When orthorhombic Lu$_2$ZnS$_4$ in #62 is calculated with r2SCAN, the bulk modulus is 74 GPa.

When cubic AlSi$_{28}$C$_3$ in #217 is calculated with r2SCAN, the bulk modulus is 105 GPa.

We ran r2SCAN on tetragonal bismuth aluminum sulfide BiAl2S4 in P4/nnc and found that its bulk modulus is 25 GPa.

We ran r2SCAN on orthorhombic CaNi$_5$Zn$_7$ in #44 and found that its bulk modulus is 121 GPa.